First-principles data

hexagonal BiSnCs (10-10) surface (space group P6_3mc), slab thickness = 7.9 Å
functional: optB86b-vdW
workfunction: 3.30 eV

TiWMo4Cr2C8 (space group Fmm2)
functional: PBEsol+DMFT
maximum long-time d-shell magnetic moment in the paramagnetic phase: 0.097 Bohr magnetons
largest instantaneous d-shell moment m_inst: 1.846 Bohr magnetons
quasiparticle mass renormalisation: 1.087

Y6PAs5 (space group C2/m), Ba substituting for Y (site 1 of 2), 1 in 18
functional: DFT-r2SCAN
density of states within about 0.4 eV of the Fermi energy: 0.151 states/eV per atom

tetragonal AlCo2Ir (110) surface (space group P4/mmm), slab thickness = 5.5 Å
functional: DFT-r2SCAN
nearest-neighbor distance averaged over all atoms: 2.510 angstrom
z_max − z_min of the slab's atomic positions: 4.111 angstrom
shortest interatomic contact: 2.481 angstrom

trigonal MnS2 (space group P-3m1)
functional: HSE03
net magnetic moment μ: 1.00 Bohr magnetons per atom

rhombohedral Al5GaPAs5 (space group R3), neutral Al_As defect (site 2 of 3), 24-atom host supercell, chemical potentials taken from the elemental phases
functional: LAK
remark: doubtful: it includes the strain energy of another functional's geometry
defect formation energy: 3.94 eV

fluorite-type Al2Pt (space group Fm-3m), Li_Al defect, site fraction 1/16
functional: DFT (LDA)
remark: doubtful: it includes the strain energy of another functional's geometry
ΔE_sub: 0.88 eV

L21 InAg2Er
functional: DFT-r2SCAN
density of states within about 0.2 eV of the Fermi energy: 1.625 states/eV per atom
spin polarization near the Fermi level: -79.09 %
maximum local spin moment: 2.853 Bohr magnetons

monoclinic Ag6Pd2Pt (100) surface (space group C2/m), slab thickness = 4.2 Å
functional: DFT-r2SCAN
workfunction: 4.34 eV

monoclinic ScAs3S6 (space group P2_1/m), Sn_As defect (site 1 of 3), site fraction 1/12
functional: HSE06+D3(BJ)
remark: doubtful: it includes the strain energy of another functional's geometry
ΔE_sub: -0.23 eV

monoclinic ordered Sn0.4375Ge0.375Si0.1875 (space group Pm), neutral V_Ge defect (site 4 of 6), 32-atom host supercell, chemical potentials taken from the elemental phases
functional: PET-MAD-S 1.6 (machine-learned potential)
defect formation energy: 0.95 eV

trigonal ordered Cs1.5Rb1.5Bi (11-20) surface (space group P3m1), slab thickness = 9.7 Å
functional: DFT-PBEsol
nearest-neighbor distance averaged over all atoms: 3.724 angstrom
z_max − z_min of the slab's atomic positions: 7.313 angstrom
shortest interatomic contact: 3.591 angstrom

orthorhombic InSe (space group Pmmn), Pb_In defect (6-fold site), site fraction 1/12
functional: DFT-r2SCAN
density of states within about 0.4 eV of the Fermi energy: 0.151 states/eV per atom

rhombohedral Al2CoTi (11-20) surface (space group R3m), slab thickness = 5.7 Å
functional: MACE-MPA-0 (machine-learned potential)
surface energy γ: 1.40 J/m^2

monoclinic VTa2O6 (010) surface (space group C2/m), slab thickness = 5.6 Å
functional: DFT-PBEsol
remark: doubtful: the gap is so narrow that the bands may be crossed or inverted
calculated VBM–CBM gap: 0.02 eV

Mg2RhAl3 (space group P63/mmc), neutral Al-on-Rh antisite, 36-atom cell
functional: MVS
density of states within about 0.4 eV of the Fermi energy: 0.292 states/eV per atom

LaPdAgSn2 (space group P4/nmm), (100) surface, 9.1 Å film
functional: rMS-RPBEl
workfunction: 3.88 eV

tetragonal Ga10NiCoSc2 (space group P4/mmm), neutral C_i defect, 28-atom host supercell, chemical potentials taken from the elemental phases
functional: r²SCAN+SOC
defect formation energy: 1.96 eV

tetragonal Cu2BaO2 (space group I4_1/amd), Br_O defect, site fraction 1/12
functional: DFT-r2SCAN
remark: doubtful: the moment doesn't fit the electron count, so bands are partly filled on this k-mesh
calculated widest gap in the density of states around E_F: 1.171 eV
calculated gap between the highest occupied and lowest unoccupied levels: 0.000 eV

YFeAl4 (space group Pmma)
functional: PET-OMat-S (machine-learned potential)
E_f: -0.45 eV per atom

trigonal Ag2TeI6 (space group P-31m), 2D sheet, 2-layer
functional: MGGAC
IP: 6.35 eV

rhombohedral GaLaO3 (space group R-3c), Hg_Ga defect, site fraction 1/6
functional: PET-OMat-S+D3(BJ) (machine-learned potential)
ΔE_sub: 6.22 eV

monoclinic PtSTe (space group Cm)
functional: rVV10
density of states within about 0.4 eV of the Fermi energy: 0.301 states/eV per atom
G_H: 25.86 GPa
Young's modulus (Voigt–Reuss–Hill average): 64.77 GPa
isotropic Poisson ratio (VRH): 0.252
polycrystalline P-wave velocity: 3.103 km s⁻¹
polycrystalline transverse sound velocity: 1.786 km s⁻¹

orthorhombic Nb13Ti3 (space group Amm2), Mo_Ti defect (next to 12 Nb and 2 Ti), site fraction 1/6
functional: r²SCAN+SOC
remark: doubtful: it includes the strain energy of another functional's geometry
ΔE_sub: -0.38 eV